ZrV5Ga2N2 (Amm2) by PET-OMat-S (machine-learned potential) → polycrystalline transverse sound velocity 3.386 km/s, θ_D^el 480.8 K
rock-salt CsBr by PET-OMAD-S (machine-learned potential) → Poisson's ratio (Hill) 0.302, speed of sound (longitudinal, polycrystalline) 2.259 km/s, polycrystalline transverse sound velocity 1.204 km/s, θ_D^el 111.4 K; vs measured: CsBr (CsCl structure, Pm-3m): longitudinal speed of sound 2.464 km/s (polycrystal, derived from elastic constants and density, VRH average); CsBr (CsCl type, Pm-3m): transverse speed of sound 1.413 km/s (single crystal, 286 K, Hill average of single-crystal constants, ultrasonic pulse); CsBr (Pm-3m): Poisson's ratio 0.263 (298 K, adiabatic, Hill average of single-crystal elastic constants, ultrasonic), Debye temperature 145 K (single crystal)
TiOsP (P-62m) by DFT (r2SCAN) → ΔH_f -0.92 eV atom⁻¹
BaVO2H (P4/mmm) by DFT (PBEsol) → DOS within ~0.2 eV of E_F 0.390 states/eV per atom, spin polarization near the Fermi level 57.99 %, maximum local spin moment 1.415 μ_B
RbTaSe2 (P-6m2) by DFT (PBEsol) (remark: doubtful) → static dielectric constant 14.4
Ta2O5 (Pmmn), +3% uniaxial strain along [010], other dimensions held by MN15 → theoretical electronic band gap 5.39 eV; vs measured: unstrained Ta2O5 (phase not stated): band gap 4.0 eV
AgIn5S8 (P-42m) by SCAN (remark: doubtful: it includes the strain energy of another functional's geometry) → ΔH_f -0.66 eV atom⁻¹
MnFeSn2 (Fm-3m) by PET-OMat-S (machine-learned potential) → cell volume per atom 15.5 A^3/atom
La4Cu2LiZnSi4 (Imm2) by BEEF-vdW → ΔH_f -0.59 eV atom⁻¹
CuBiZrS4 (Imma) by PET-OMat-S (machine-learned potential) (remark: without LO-TO splitting) → highest optical phonon frequency at Γ 323 cm-1
ordered Cs0.5Rb0.25K0.25I (Cmmm) by hybrid DFT (HSE06) → polycrystalline transverse sound velocity 1.171 km/s, θ_D^el 102.3 K
Al2In2PAsSb2 (Cm) by r²SCAN+SOC → mixing enthalpy with respect to Cm In4PAsSb2 and Cm Al4PAsSb2 11.38 meV atom⁻¹
Sr2BiCl2 (I4/mmm) by SevenNet-0 (machine-learned potential) → ΔH_f -1.76 eV atom⁻¹
In3BP4 (P-4m2) by MS0 (remark: doubtful) → m_e* 0.18 m_0
YNi2Si2 (I4/mmm), +2% biaxial strain in the (110) plane by DFT (PBEsol) (remark: without LO-TO splitting) → highest optical phonon frequency at Γ 368 cm-1
Rb2HgBi (Cmcm) by DFT (PBEsol) → DOS within ~0.2 eV of E_F 0.590 states/eV per atom
Ti2AlC (R-3m) by DFT (LDA) → cell volume per atom 13.4 A^3/atom
WMoVC3 (P-6) by DFT (PBEsol) → second-order elastic constant C33 871.3 GPa, second-order elastic constant C44 231.9 GPa, Poisson's ratio (Hill) 0.240, speed of sound (longitudinal, polycrystalline) 7.948 km/s, polycrystalline transverse sound velocity 4.646 km/s, θ_D^el 716.1 K
ZrTe2S6 (C2/m), -2% biaxial strain in the (001) plane by rVV10 → E_strained − E_unstrained 4.672 meV atom⁻¹, ⟨σ_∥⟩ (tension positive) -1.565 GPa
ScTlGeCl6 (P312) by DFT (PBEsol) → θ_D^el 146.1 K
ordered SrSe0.5Te0.5 (R-3m) by DFT (PBEsol) → ΔH_f -1.90 eV atom⁻¹
GeSbF5 (C2/c) by DFT (LDA) (remark: doubtful) → hole effective mass (harmonic mean over directions) 0.676 m_0
ordered Sc0.25Ga0.25Al0.5N (Pmm2), +4.5% biaxial strain in the (001) plane, other dimensions held by LAK → theoretical min. direct gap 3.422 eV
W5Ag (Cmmm), +2% biaxial strain in the (001) plane by hybrid DFT (HSE06) → cell volume per atom 16.5 A^3/atom
AgSn5 (Cmmm) by BEEF-vdW (remark: doubtful: it relaxed to a cell whose proportions differ from the given one's by over 8%) → ΔH_f 0.09 eV atom⁻¹
BaVNiP2 (I-4m2), +1.6% biaxial strain in the (110) plane, other dimensions held by SevenNet-0 (machine-learned potential) → softest optical mode frequency at q = 0 (negative if unstable) 73.70 cm-1
K3HfZr2Te6 (Cm) by MACE-MPA-0 (machine-learned potential) → polycrystalline transverse sound velocity 1.747 km/s, θ_D^el 182.3 K
3R-WS2 (R3m), +2.4% biaxial strain in the (0001) plane by rev-vdW-DF2 → theoretical electronic band gap 0.68 eV; vs measured: unstrained WS2 (3R, R3m): optical gap 2.07 eV
ordered Al1.5In0.5SiS (C2) by DFT (LDA) → m_e* 0.42 m_0
GaAl3P2As2 (R3m) by DFT (r2SCAN) → softest optical mode frequency at q = 0 (negative if unstable) 65.26 cm-1
CoCu5 (Cmmm) by PET-OMat-S (machine-learned potential) → Voigt–Reuss–Hill shear modulus 53.76 GPa, isotropic Young's modulus in the Voigt–Reuss–Hill (VRH) scheme 143.9 GPa, Poisson's ratio (Hill) 0.339, speed of sound (longitudinal, polycrystalline) 4.961 km/s, polycrystalline transverse sound velocity 2.451 km/s, θ_D^el 361.4 K
Y3Ru2In (P4/mmm), +2% biaxial strain in the (110) plane by hybrid DFT (HSE06) → theoretical electronic band gap 0.00 eV